Computed values

orthorhombic Mg2Zn2S3Te in Amm2, under 1 GPa pressure by HSE06 -> first-shell S bond distance (max.) 2.505 angstrom, relative volume change -1.674 %
orthorhombic MgSO4 in Cmcm, under 2.5 GPa pressure by r2SCAN -> first-shell S bond distance (max.) 1.494 angstrom, relative volume change -3.072 %
triclinic TiTeSe2S2 in P-1 by r²SCAN+D3(BJ) -> first-shell S bond distance (max.) 2.634 angstrom
monoclinic ordered Al2Se1.5S1.5 in Cm, uniaxial [001] strain of +0.5% by r²SCAN+D3(BJ) -> first-shell S bond distance (max.) 2.372 angstrom, average strain perpendicular to the loading direction -0.123 %
monoclinic Ag2HgSnSTe3 in Cm, under 2 GPa pressure by PBEsol -> first-shell S bond distance (max.) 2.667 angstrom, relative volume change -4.476 %
monoclinic In2S3 in C2/m, under biaxial strain of +1% in the (001) plane by r2SCAN -> first-shell S bond distance (max.) 2.817 angstrom, strain perpendicular to the (001) plane -0.524 %
emplectite CuBiS2 by r2SCAN -> first-shell S bond distance (max.) 2.568 angstrom
triclinic ScBi2SbS6 in P1, uniaxial [001] strain of -2.4% by r2SCAN -> first-shell S bond distance (max.) 3.237 angstrom, average strain perpendicular to the loading direction 0.775 %
Cu2CdGeS2Se2 in Fmm2, -3.6% biaxial strain in the (001) plane by HSE06 -> first-shell S bond distance (max.) 2.527 angstrom, strain perpendicular to the (001) plane 4.577 %
orthorhombic YSF in Pnma, under biaxial strain of -2% in the (001) plane by r2SCAN -> first-shell S bond distance (max.) 3.053 angstrom, strain perpendicular to the (001) plane 0.836 %
monoclinic ordered SnS0.4Te0.6 in Cm, under biaxial strain of -2% in the (001) plane by PBEsol -> first-shell S bond distance (max.) 2.886 angstrom, strain perpendicular to the (001) plane 2.241 %
BeCu2SnSeS3 in P1 by HSE06 -> first-shell S bond distance (max.) 2.430 angstrom
CdHgZn2S4 in Cm, +1.5% uniaxial strain along [010] by r2SCAN -> first-shell S bond distance (max.) 2.553 angstrom, average strain perpendicular to the loading direction -0.485 %
marcasite FeS2 by r2SCAN -> first-shell S bond distance (max.) 2.248 angstrom
α-SnS, under biaxial strain of -2% in the (100) plane by r2SCAN -> first-shell S bond distance (max.) 2.635 angstrom, strain perpendicular to the (100) plane 1.399 %
orthorhombic SiS2 in Pna2_1 by HSE06 -> first-shell S bond distance (max.) 2.147 angstrom